* LaSc2N (No. 166): MACE-MPA-0 (machine-learned potential) energy of formation -0.9 eV per atom
* Hf6Se5S (P-62m): DFT (LDA) (remark: doubtful: it includes the strain energy of another functional's geometry) energy of formation -1.3 eV per atom
* Sr2CuZn (No. 160): rVV10 density of states within about 0.2 eV of the Fermi level 0.672 states/eV per atom, mean Fermi velocity 4.952 10⁵ m/s, shear modulus (Hill average) 9.60 GPa, Young's modulus (Hill average) 25.26 GPa, elastic constant C11 44.89 GPa, elastic constant C12 21.38 GPa
* Mg2Co3As (No. 166): PBEsol+DMFT largest lasting moment of a d shell in the paramagnet 0.455 μB, largest instantaneous moment of a d shell 1.408 μB, mass enhancement of the quasiparticles 1.954
* WTi3C4 (No. 187): AM05 theoretical band gap 0.0 eV
* Sr2SH2 (P-3m1): hybrid DFT (HSE06) density 3.289 g/cm³, mean distance to the nearest neighbour 2.610 Å, lattice constant a 4.213 Å, lattice constant c 6.873 Å, mean distance from the Sr site to its 4 nearest neighbours 2.567 Å
* Ti2S3Se (P-3m1): rVV10 lowest optical phonon at the zone centre (negative if imaginary) -87.81 cm⁻¹
* Be2LiGaSe4 (I-42m): MACE-MPA-0+D3(BJ) (machine-learned potential) lowest optical phonon at the zone centre (negative if imaginary) 99.88 cm⁻¹